Computed values

IrMoRu5W in Amm2
functional: PET-OMat-S (machine-learned potential)
B0: 278 GPa